Calculated properties

Compound	Symmetry	Method	Remark	ΔE$_{mix}$ vs. I4/mmm Pd$_{8}$Al and I4/mmm Ag$_{8}$Al [meV per atom]
AlPd$_{3}$Ag$_{5}$	#44	LDA	doubtful: it includes the strain energy of another functional's geometry	-61.82